Computed values

With r²SCAN, we obtain for interstitial H in HfZrO4 (space group Pc) (polar orthorhombic phase, Hf and Zr in alternate (001) planes, charge -1) a Bader charge of Zr (one atom 1.9 Å from the defect's centre) of 2.59 e, a Bader charge of Hf (one atom 2.0 Å from the defect's centre) of 2.60 e, a Bader charge of O (mean over 2 atoms 2.1 Å from the defect's centre) of -1.33 e, a Bader charge of O (mean over 3 atoms 2.3 Å from the defect's centre) of -1.32 e, a Bader charge of O (one atom 2.5 Å from the defect's centre) of -1.35 e and a Bader charge of Hf (mean over 2 atoms 2.6 Å from the defect's centre) of 2.65 e. Calculations on a free-standing (111) slab, 2.97 nm thick, of CoSi<sub>2</sub> (space group Fm-3m) (29 atomic layers, both faces Si-terminated and cut 1.53 Å above the next Si layer) with RPBE on rescaled r²SCAN geometries (remark: not checked against measurements) yield an excess energy over the bulk crystal (0 K, surplus atoms referred to diamond Si) of 0.090 eV/atom and an excess energy per nominal surface area (0 K, surplus atoms referred to diamond Si) of 1.66 J/m². With RPBE//rev-vdW-DF2, we obtain for CH<sub>3</sub>CH<sub>2</sub>CH<sub>2</sub>(ads) → CH<sub>3</sub>CHCH<sub>2</sub>(ads) + H(ads) on the Rh(111) surface an activation barrier from the adsorbed reactant of 0.40 eV. With r²SCAN-D4//ωB97X-D3(BJ), we obtain for the electron-induced ion-pair dissociation of gaseous CF<sub>3</sub>CH<sub>2</sub>CHF<sub>2</sub> into CHF<sub>2</sub>⁺ and CF<sub>3</sub>CH<sub>2</sub>⁻ (parent molecule: 1,1,1,3,3-pentafluoropropane) (remark: not checked against measurements) a thermochemical threshold energy at 0 K of 11.19 eV. With r²SCAN+rVV10, we obtain for H2 adsorbed on a full inhibitor layer of benzotriazole (bound by benzotriazole + OH* → C6H4N3* + H2O; 2.1 per nm²) on a-SiO<sub>2</sub> with a surface OH coverage of 4.1 per nm² (1.45 nm² cell) (remark: one patch of a glass that a learned potential made; the slab has a lower form) a change in the cell's dipole moment on adsorption (positive if its positive end points outward) of -0.05 e Å, a zero-point correction to the adsorption energy of 0.04 eV and a harmonic entropy of adsorption (250 °C, 1 bar) of -59 J/(mol K). With transition-state theory on ωB97M-V//r²SCAN+rVV10, we obtain for the reaction N-H* + SiH3Me → N-SiH2Me* + H2 (SiH3Me = methylsilane) on non-crystalline Si<sub>3</sub>N<sub>4</sub> with 4.3 surface NH<sub>2</sub> and 4.3 surface NH per square nanometer (1.16 nm² cell, gas at 10 Pa) (remark: r2SCAN+rVV10 missed its lab check on sticking probabilities; its edge-sharing tetrahedra may be unusually reactive; one patch of a glass that a learned potential made; the slab has a lower form) a Arrhenius activation energy of the reaction from the adsorbed state (250 °C) of 1.53 eV, a log10 of the rate constant of the reaction from the adsorbed state in s⁻¹ (250 °C) of -4.1, a log10 of the reverse rate constant in s⁻¹ (250 °C) of -10.6 and a log10 of the reaction probability per collision (250 °C) of -16.5. Calculations on 4H-SiC (P63mc) with N on 1.56% of the C sites (7.6×10²⁰ cm⁻³) (periodic array of neutral dopants, site beside 4 Si (quasi-cubic), at the undoped r2SCAN lattice, site symmetry 3m, no spin-orbit coupling) with LAK on r²SCAN geometries (remark: not checked against measurements; another form is close in energy, and other methods may prefer it) yield a dopant scattering potential for electrons (rms matrix element times cell volume, between states 1.18 Å⁻¹ apart and 0.00 eV from the band edge) of 110 eV Å³. Calculations on a pair made of a N self-interstitial and a N self-interstitial in AlN (charge -2, atom: Al with 5 N at 1.77 to 2.15 Å, 1.8 Å from the defect) with HSE06 ΔSCF on r²SCAN geometries (remark: such values missed their lab check, which had only other elements) yield a core-level Al 2p binding-energy shift (relative to the perfect crystal) of -1.76 eV. Calculations on tetragonal P42/nmc HfO<sub>2</sub> with Ba substituting 3.12% of the cation sites and charge-compensating vacancies on 1.56% of the O sites (clamped to the polar phase's (111) plane at 0% biaxial strain, in its own lowest orientation, one quasi-random Hf31BaO63 cell) with r²SCAN+rVV10 (remark: this method missed its lab check; the tetragonal cell is distorted, and is tetragonal only on average) yield an energy relative to the polar Pca21 film of 51.1 meV per formula unit. Calculations on Si–Ge bond oxidation in SiH(GeH<sub>3</sub>)(SiH<sub>3</sub>)-GeH<sub>3</sub> (SiGe cluster model) by aqueous H<sub>2</sub>O<sub>2</sub> (3 further explicit waters, etchant at 1 mol/L, multistep oxidation) with ωB97M-V/SMD//B3LYP-D4 (remark: this method missed its lab check; the change with temperature is unreliable; ωB97M-V's barriers for Ge and SiGe are far above those from measured etch rates) yield a Gibbs energy barrier at 80 °C (largest rise from the reactants or any minimum reached first) of 151.0 kJ/mol and a log10 of the Eyring rate per bond in s⁻¹ (80 °C, 1 mol/L of etchant) of -9.5. Calculations on self-trapped holes (a peroxide at charge +2) in amorphous InGaZnO4 of low density (5.53 g/cm³) (on atoms within a few Å of an O site at the top of the valence band, originally bonded to Ga at 1.84 Å, Zn at 1.87 Å, Zn at 1.91 Å) with DD-PBE0 (remark: a learned potential made the glass; not checked against measurements, and a related check on crystals missed; one site in one model) yield a transition level below conduction band (+2/0) of 2.20 eV and a transition level above valence band (+2/0) of 1.52 eV. Calculations on one impact of a neutral 8 eV He atom on bare (100) face of W (incident along the normal, on a line that passes 0.81 Å from W at the top and 1.67 Å from W 1.5 Å below the top, slab at 0 K) with r²SCAN molecular dynamics (remark: one trajectory, not a mean) yield a kinetic energy of the atoms that stay (at the run's end, after 116 fs) of 0.12 eV, a gain in potential energy (at the run's end, after 116 fs) of 0.21 eV and an energy carried off by the damping that stands for the surrounding solid (at the run's end, after 116 fs) of 0.02 eV. With rev-vdW-DF2//r²SCAN+rVV10, we obtain for Mo(C<sub>6</sub>H<sub>6</sub>)<sub>2</sub> adsorbed at the bare (111) facet of Cu<sub>2</sub>O (coverage 0.81 per nm², intact) (remark: not checked against measurements; at best metastable, as a reacted form is lower in r2SCAN+rVV10) an adsorption energy (negative if bound) of -1.06 eV. With harmonic transition-state theory on RPBE//rev-vdW-DF2, we obtain for the reaction NH2* → NH* + H* on Al-terminated Al3Ti(110) a log10 of the forward rate constant in s⁻¹ (200 °C) of 3.1, a log10 of the forward rate constant in s⁻¹ (300 °C) of 4.9, a log10 of the forward rate constant in s⁻¹ (400 °C) of 6.1 and a log10 of the backward rate constant in s⁻¹ (300 °C, per site at unit coverages) of 5.0. With r²SCAN+rVV10, we obtain for pyridine adsorbed on bare anatase TiO2(101) (coverage 0.86 per nm², intact) a net Bader charge on the adsorbate of 0.10 e and a vacuum level shift on adsorption of -1.19 eV. With r²SCAN+rVV10, we obtain for the reaction Si-C + HF → Si-F + H-C of one molecule with one Si-C bond in hydrogenated amorphous silicon carbide (SiC:H) with 42% H (modelled as Si40C44H60) (at one 1.89 Å bond picked as typical, with the attacked Si bonded to 4 C, and the leaving C to 2 H and 2 Si at angles of 105°, 107° and 115° to the bond) (remark: this method missed its lab check on reaction energies; the glass is a bond-switching model) a reaction energy (from the free gas and the empty glass, negative if favourable) of 0.07 eV. With dielectric-dependent range-separated hybrid r²SCAN, we obtain for gold atom replacing selenium in a free-standing InSe monolayer a most stable charge with Fermi level in mid gap of 1 e, a highest stable charge of 1 e and a lowest stable charge of -1 e. With LAK on r²SCAN geometries, we obtain for a Zn atom (neighbours O at 1.85, 1.92 and 2.02 Å; H at 1.65 Å; nearest metal Zn at 2.85 Å; 1.65 Å from the defect) at interstitial H (charge 0; as H on metal; nearest metals Zn at 1.6 Å, Zn at 2.1 Å, Zn at 2.8 Å, Zn at 3.2 Å and In at 3.3 Å) in In-Ga-Zn oxide (amorphous, 1:1:2 metal atomic ratio) (remark: a learned potential made the glass; the structure isn't a minimum in HSE06; the isotropic part lacks core polarization; this form is never the stable one in HSE06) an isotropic ⁶⁷Zn hyperfine coupling of -6.3 MHz, a principal ⁶⁷Zn hyperfine value (smallest in size) of -5.3 MHz, a principal ⁶⁷Zn hyperfine value (middle in size) of 18.9 MHz and a principal ⁶⁷Zn hyperfine value (largest in size) of -32.7 MHz. Calculations on a freestanding rutile-type SnO<sub>2</sub> (P42/mnm) nanosheet with (101) faces and a thickness of 6 cation layers (with 1 × (3 O replaced by 2 N) on each face per 27 Å² cell) with r²SCAN+rVV10 (remark: not checked against measurements) yield a mean bond length of N bound to 4 cations (at the surface) of 2.18 Å, a mean Bader charge of N bound to 4 cations (at the surface) of -1.47 e, a mean bond length of O bound to 2 cations (at the surface) of 2.04 Å, a mean Bader charge of O bound to 2 cations (at the surface) of -1.19 e, a mean bond length of O bound to 3 cations (at the surface) of 2.11 Å and a mean Bader charge of O bound to 3 cations (at the surface) of -1.28 e. Calculations on wurtzite-type AlN with scandium substituted on 41.7% of the cation sites ((0001) film at -2% biaxial strain, one quasi-random Al28Sc20N48 cell) with r²SCAN+rVV10 yield a volume per cation site of 23.31 Å³, a c/a ratio of 1.580, a mean internal parameter u of 0.3875 and a mean in-plane stress (positive if tensile) of -5.2 GPa. Calculations on the reaction SiHCl3(g) → SiCl3* + H* (dissociative adsorption) at two neighbouring rebonded atoms at a step's foot (bare Si and bare Si) on clean stepped Si(001)-2×1 with rebonded SB steps (4.73 nm² cell) with r²SCAN+rVV10 (remark: the steps were kept buckled, though a level form with spins is lower in some methods) yield a zero-point correction to the adsorption energy before reaction of 0.00 eV. Calculations on the gas-phase reaction Al(NMe2)3 → AlH(NMe2)2 + MeN=CH2 with ωB97M(2)//PBE0-D3(BJ) (remark: not checked against measurements) yield a reaction enthalpy at 298 K of 166.0 kJ/mol. With ωB97X-D3(BJ), we obtain for the gas-phase conversion of Al(CH<sub>3</sub>)<sub>2</sub>Cl to Al(SiCl<sub>3</sub>)(CH<sub>3</sub>)<sub>2</sub> via silylation by SiHCl<sub>3</sub> with release of HCl a Al-Si distance (new bond in the first product) of 2.44 Å, a Al-Si Mayer bond order (new bond in the first product) of 0.79, a Hirshfeld charge on the Al in the first product of 0.52 e, a H-Cl distance (new bond in the second product) of 1.28 Å and a H-Cl Mayer bond order (new bond in the second product) of 0.99. With rev-vdW-DF2, we obtain for IrF adsorbed on Al/Ir-terminated IrAl(110) (remark: this method missed its lab check) a formation energy (against Ir(s), HF(g) and H2(g)) of 0.88 eV.